Computed values

[DD-PBE0 on HSE06 geometries] ferroelectric orthorhombic hafnium oxide, carbon–fluorine complex (CO–FO), charge +2, spin 1/2, on the O site with 3 Hf at a mean 2.10 Å and the O site with 3 Hf at a mean 2.10 Å, about C1 symmetry, nucleus: Hf with 6 O at 2.04 to 2.26 Å and 1 C at 2.47 Å, 2.47 Å from the atom with the most spin (remark: the electron may be partly the host's own; the isotropic part lacks core polarization): A_iso(¹⁷⁷Hf) = 102 MHz, ¹⁷⁷Hf anisotropic hyperfine parameter b (A∥ = a + 2b) = 8.91 MHz